gaseous POF, name: fluorooxophosphorus / ωB97X-D3(BJ) / P-O distance: 1.454 Å / P-F distance: 1.585 Å / F-P-O angle: 110 degrees
aqueous [PH(O)2-OPH(O)2]²⁻, before any attack on the bond shown by the dash / B3LYP-D4/C-PCM (remark: continuum solvation is poor at so high a charge) / P-O distance (bond to the leaving group): 1.640 Å
gaseous PO2H⁻, doublet, anion of: hydridodioxophosphorus / ωB97X-D3(BJ) / P-O distance (center to ligand): 1.507 Å / P-H distance: 1.457 Å / H-P-O angle: 106 degrees / O-P-O angle: 123 degrees
gaseous POBr2⁺, singlet, cation of: dibromooxophosphorus / ωB97X-D3(BJ) / P-O distance: 1.438 Å / P-Br distance (center to ligand): 2.070 Å / Br-P-Br angle: 113 degrees / Br-P-O angle: 123 degrees